Simulation summary

O on N's site in ZnInSnN3 [Cc] was studied in derived from HSE06, and from a hydrogen-like model (on r2SCAN+rVV10's band mass), and from the study of a defect (r2SCAN+rVV10, against HSE06's band edges), where its formation energy of the ionized donor at the CBM equals -0.12 eV.
Cu2HgO4 [P-1] was studied in r2SCAN meta-GGA, where its atomic volume equals 13 Å³/atom.
Within the study of doping limits (r2SCAN, against HSE06's band edges), NaCu₃Sn₂O₆ [C2/m] is found to have an E_pin(p-type) − E_VBM of -0.30 eV and an n-type Fermi-level limit below E_C of -0.16 eV.
Within r2SCAN+U+rVV10, LiCuO2 [C2/m] is found to have a calculated E_gap of 0.8 eV.
AgRhS2 [R-3m] was studied in r2SCAN+rVV10, where its mass density equals 5.99 g/cm^3, its decomposition energy ΔE_d (compound minus competing phases) equals -5 meV/atom and its energy of cohesion equals 4.24 eV/atom.
Within r2SCAN+rVV10, a (010)-oriented surface of Hg₃SeS₂ [Cc] is found to have a surface energy of 0.3 J m-2.
Cs2S8O25 [P-1] was studied in r2SCAN+rVV10, where its mass density equals 2.80 g/cm^3, its decomposition energy ΔE_d (compound minus competing phases) equals 16 meV/atom and its energy of cohesion equals 4.17 eV/atom.
Ti₂MnCu₂Hg₂ [I4/mmm] was studied in r2SCAN meta-GGA, where its calculated E_gap equals 0.0 eV.